Simulation summary

Q: What does r²SCAN+rVV10 give for tBuOH adsorbed on bare Ir(111) (molecularly adsorbed at 0.98 per nm²) (remark: this method missed its lab check)?
A: The energy of adsorption, negative when adsorption is favorable is -1.00 eV.

Q: What does r²SCAN+rVV10 in VASP give for Mo(NMe2)4 adsorbed on Ru(0001), with a quarter layer of O in hcp hollows (2×2) (molecularly adsorbed at 0.99 per nm²) (remark: not checked against measurements; partly dissociated, with a bond stretched by over 18%)?
A: The energy of adsorption, negative when adsorption is favorable is -3.42 eV.